Calculated properties

formula & case & functional & net atomic charge of the boron centre from intrinsic atomic orbitals [e] & IAO partial charge of the leaving fluorine atom [e] & Wiberg bond order of the B–O bond being formed \\
\hline
second transition state in the aqueous cleavage of the B-F bond of [B(OH)2F-F]⁻ by water (helped by HF) & 3 further explicit waters, etchant at 1 mol/L, dissociative path; at this point: B-O forms and H transfer & ωB97M-V/SMD//B3LYP-D4 & 1.00 & -0.60 & 0.26 \\